DFT results

Compound	Space group	Theory	Enthalpy of formation [eV per atom]	experiment
monoclinic CoV₂O₆	C2/c	r2SCAN+U	-2.12	-
rock salt LaSb	-	r2SCAN+rVV10	-1.52	formation enthalpy -70.8 kcal/mol (NaCl type)